Simulation summary

crystal  system  method  remark  frozen-atom removal energy (to take neutral SiH far away with every atom frozen) [eV]
dimerized Si(100) (2×1) with a single H chemisorbed on every dimer atom  recoil ejection of SiH from the surface, SiH recoiling as a unit along the outward normal, bound to the surface by 3 Si–Si bonds, its Si initially 1.39 Å below the uppermost atom, 1.18 nm² supercell at 0 K  PBEsol on r2SCAN geometries  the same calculation in r2SCAN missed its lab check on differences between elements' cohesive energies  7.16